First-principles data

ZnMg2O3(10-10) surface (space group P-3m1, trigonal), slab thickness = 5.1 Å / HSE06@PBE / computed direct band gap 3.707 eV
MoW2N3(010) surface (space group Cm, monoclinic), slab thickness = 7.2 Å / PET-MAD-S 1.6 (machine-learned potential) / surface energy 2.05 J/m2
BaIn4 (space group I4/mmm), neutral In interstitial, 25-atom cell, Ba-rich / SevenNet-l3i5 (machine-learned potential) / energy of formation 1.43 eV
ZrSSe (space group P6_3mc, hexagonal) / PBE+D3(BJ) (remark: doubtful) / density of states N(E) averaged over approximately EF ± 0.4 eV 0.251 states/eV per atom
AlGaAs2(11-20) surface (space group P3m1, trigonal), slab thickness = 16.0 Å / HSE06@PBE / computed direct band gap 1.908 eV
NbTiZr2Ba4O12 (space group I4/mmm, tetragonal) / DFT-PBE / ΔEf -3.12 eV per atom
Zr5CN4 (space group R-3m, rhombohedral) / DFT-PBEsol / ΔEf -1.78 eV per atom
Cu2CoTi(110) surface (space group Pmmm, orthorhombic), slab thickness = 6.5 Å / DFT-PBE / work function 4.43 eV
Ga3In3S2Se4 (space group Cm, monoclinic) / rev-vdW-DF2 / ΔEf -0.55 eV per atom
L11 PtCu (space group R-3m), (11-20) surface, 6.8 Å film / DFT-PBE / ⟨dNN⟩ 2.593 angstrom / height difference between the highest and lowest nuclei in the film 5.265 angstrom / shortest interatomic contact 2.573 angstrom
β-trisilicon tetranitride(0001) surface (space group P6_3/m, hexagonal), slab thickness = 7.3 Å / rev-vdW-DF2 / CBM depth below vacuum 4.05 eV [experiment: Si3N4 (amorphous): electron affinity = 2.1 eV]
GaInO3 (space group R-3, rhombohedral), cadmium at the gallium position (CdGa), 1/8 substitution / MACE-MPA-0 (machine-learned potential) / substitution energy E_sub 3.02 eV